crystal & space group & method & V/N [Å³ per atom] \\
\hline
La$_{2}$Ni$_{5}$Cu$_{5}$ & Pmmm, no. 47 & DFT (r2SCAN) & 14.6 \\